Computed values

[GGA-PBEsol] Sc2SeTe2, 2D slab: electron affinity = 4.66 eV
[GGA-PBE] Sn2HfSSe5, 2D slab, uniaxial strain εxx = +1%, x ∥ shortest lattice vector (remark: doubtful): electron affinity = 5.63 eV